DFT results

According to GGA-PBEsol, MgZn2SSe2 [I-4m2] has a lattice constant a of 3.974 Å, a lattice constant c of 17.05 Å, a density of 4.254 g/cm³ and a mean distance to the nearest neighbour of 2.414 Å.
At the r²SCAN level, alpha-GeTe [R3m] (uniaxial strain ε = -2% along [11̄00]) shows a lattice constant a of 4.130 Å, a lattice constant c of 11.14 Å, a density of 5.986 g/cm³, a mean distance to the nearest neighbour of 2.784 Å, a shortest distance from Ge to its first shell of neighbours of 2.784 Å and a longest distance from Ge to its first shell of neighbours of 3.312 Å. Measurements on unstrained GeTe (R3m) find a density of 6.19 g/cm³ (298 K). Measurements on unstrained GeTe (rhombohedral, R3m) find a = 4.17, c = 10.66 Å.